Computed values

AuTaO4 (Imma) by r²SCAN → ΔH_f -1.76 eV per atom
GaRuNbO6 (P-1) by r²SCAN → ΔH_f -2.08 eV per atom
LiHgGa3Sb4 (P-43m) by r2SCAN+rVV10 → ΔH_f -0.17 eV per atom
MgVBe2 (Pmm2) by r²SCAN → ΔH_f -0.01 eV per atom